MoRu11 (space group Pmm2, no. 25) by rVV10 → average volume per atom 14.3 Å^3/atom
fluorite-type Sn2Pt (space group Fm-3m, no. 225) by PBEsol (remark: without LO-TO splitting) → highest-frequency Γ mode without LO–TO splitting 144 cm⁻¹
Cu2ScPd (space group P4/mmm) by LDA (remark: doubtful: it includes the strain energy of another functional's geometry) → formation energy from the elements -0.32 eV per atom
cubic CsPbBr3 (space group Pm-3m), +1.5% biaxial strain in the (001) plane by LAK (remark: doubtful) → strain energy Es 3.015 meV/atom
Sc2Ge2Te5 (space group P-3m1, no. 164) by LDA → conduction-band effective mass 0.45 m0
TiSiO4 (space group P2, no. 3) by r²SCANh → theoretical Eg^dir 5.207 eV
Bi4Sb2S9, sheet by PBE → formation energy from the elements -0.29 eV per atom
cubic perovskite ZrSrO3 by HSE06@PBE → theoretical Eg^dir 5.560 eV